Q: What does HSE give for a strontium atom occupying a gallium lattice site (Sr$_\text{Ga}$) in hexagonal gallium mononitride (net spin 1 μB at charge 0 and 0 μB at charge -1) (remark: the carrier changes its orbital on the way; such barriers missed their lab check, and real ones can be far lower)?
A: The classical capture barrier from the configuration-coordinate curves (electron capture at charge 0) is 1.21 eV, the Marcus capture barrier (electron capture at charge 0) is 1.43 eV and the Marcus capture barrier (hole capture at charge -1) is 0.01 eV.

Task: estimate the DD-r²SCAN result for a gold atom occupying a hafnium lattice site (Au$_\text{Hf}$) in monoclinic hafnium(IV) oxide (space group P2$_{1}$/c) (net spin 1 μB at charge -2 and 0 μB at charge -3) (remark: it has rearranged away from the named sites; the carrier changes its orbital on the way; one vibration describes it poorly; such barriers missed their lab check, and real ones can be far lower).
Answer: classical capture barrier from the configuration-coordinate curves (electron capture at charge -2) 0.47 eV and Marcus capture barrier (electron capture at charge -2) 0.04 eV

Q: What does HSE give for a nitrogen–vacancy defect pair (N$_\text{O}$–V$_\text{O}$) in indium gallium zinc oxide (InGaZnO$_{4}$) (space group P2/m) (with its cations ordered, on the O site with 2 Ga + 2 Zn neighbours at a mean 1.99 Å and the O site with 2 Ga + 2 Zn neighbours at a mean 2.03 Å, net spin 1 μB at charge 0 and 0 μB at charge -1) (remark: one charge is never the lowest (negative U); from an extrapolated curve; such barriers missed their lab check, and real ones can be far lower)?
A: The classical capture barrier from the configuration-coordinate curves (hole capture at charge -1) is 0.85 eV.

Task: estimate the DD-r²SCAN result for a gallium–vacancy defect pair (Ga$_\text{Si}$–V$_\text{Si}$) in diamond cubic elemental silicon (space group Fd$\bar{3}$m) (net spin 1 μB at charge 0 and 2 μB at charge -1) (remark: the spin is unsure; from an extrapolated curve; such barriers missed their lab check, and real ones can be far lower).
Answer: classical capture barrier from the configuration-coordinate curves (electron capture at charge 0) 0.16 eV and classical capture barrier from the configuration-coordinate curves (hole capture at charge -1) 0.69 eV

Q: What does HISS give for a rhenium atom occupying a silicon lattice site (Re$_\text{Si}$) in α-quartz silicon(IV) oxide (net spin 4 μB at charge -1 and 3 μB at charge -2, in a metastable form at charge -2) (remark: the spin is unsure; a lower electronic state was found; one vibration describes it poorly; such barriers missed their lab check, and real ones can be far lower)?
A: The classical capture barrier from the configuration-coordinate curves (electron capture at charge -1) is 0.08 eV.

Task: estimate the HSE result for interstitial Ag in β-Si3N4 (space group P63/m) (net spin 0 μB at charge -1 and 1 μB at charge -2) (remark: one charge is never the lowest (negative U); such barriers missed their lab check, and real ones can be far lower).
Answer: classical capture barrier from the configuration-coordinate curves (electron capture at charge -1) 0.58 eV

Q: What does HSE give for interstitial rhodium (Rh$_\text{i}$) in 4H-carborundum (space group P6$_{3}$mc) (net spin 1 μB at charge +2 and 2 μB at charge +1) (remark: the spin is unsure; the carrier changes its orbital on the way; from an extrapolated curve; such barriers missed their lab check, and real ones can be far lower)?
A: The classical capture barrier from the configuration-coordinate curves (hole capture at charge +1) is 0.23 eV.

Task: estimate the DD-r²SCAN result for the oxygen self-interstitial (O$_\text{i}$) in c-diindium trioxide (net spin 1 μB at charge -1 and 0 μB at charge -2) (remark: one charge is never the lowest (negative U); the host also self-traps holes; from an extrapolated curve; such barriers missed their lab check, and real ones can be far lower).
Answer: classical capture barrier from the configuration-coordinate curves (hole capture at charge -2) 0.61 eV